Simulation summary

Task: estimate the DFT-HSE06 result for Cs<sub>2</sub>Li<sub>3</sub>At<sub>5</sub> in No. 12.
Answer: minimum nearest-neighbour distance 2.801 angstrom

Task: estimate the DFT-r2SCAN result for ScCoTiSi<sub>2</sub> in No. 12.
Answer: minimum nearest-neighbour distance 2.219 angstrom

Q: What does DFT-r2SCAN give for Sr2Pd2Bi3 in C2/m?
A: The minimum nearest-neighbour distance is 2.847 angstrom.

Q: What does DFT-HSE06 give for La2Si2O7 in C2/m?
A: The minimum nearest-neighbour distance is 1.622 angstrom.

Task: estimate the DFT-HSE06 result for Cd<sub>2</sub>HgZn<sub>2</sub>S<sub>5</sub> in No. 8.
Answer: minimum nearest-neighbour distance 2.347 angstrom

Task: estimate the DFT-r2SCAN result for Ru<sub>2</sub>Co<sub>2</sub>NiSi<sub>10</sub> in No. 12.
Answer: minimum nearest-neighbour distance 2.245 angstrom

Q: What does DFT-r2SCAN give for SrV<sub>3</sub>O<sub>8</sub> in No. 12?
A: The minimum nearest-neighbour distance is 1.647 angstrom.

Q: What does DFT-PBEsol give for CoPdAs<sub>6</sub> in No. 12?
A: The minimum nearest-neighbour distance is 2.318 angstrom.

Task: estimate the DFT-r2SCAN result for Ag<sub>5</sub>Cu<sub>2</sub> in No. 12.
Answer: minimum nearest-neighbour distance 2.467 angstrom

Q: What does DFT-r2SCAN give for Pt<sub>2</sub>NiCuAl<sub>6</sub> in No. 8?
A: The minimum nearest-neighbour distance is 2.410 angstrom.

Q: What does DFT-r2SCAN give for iridium diphosphide in No. 14?
A: The minimum nearest-neighbour distance is 2.224 angstrom.

Task: estimate the DFT-r2SCAN result for Fe<sub>2</sub>Pt<sub>4</sub>Ni<sub>3</sub> in No. 12.
Answer: minimum nearest-neighbour distance 2.537 angstrom

Q: What does DFT-HSE06 give for NbVO5 in P21/m?
A: The minimum nearest-neighbour distance is 1.555 angstrom.

Task: estimate the DFT-r2SCAN result for Sc5HfN4 in C2/m.
Answer: minimum nearest-neighbour distance 2.200 angstrom

Task: estimate the DFT-r2SCAN result for Ta5Cr in C2/m.
Answer: minimum nearest-neighbour distance 2.688 angstrom

Task: estimate the DFT-HSE06 result for K<sub>2</sub>CdSbH in No. 11.
Answer: minimum nearest-neighbour distance 1.931 angstrom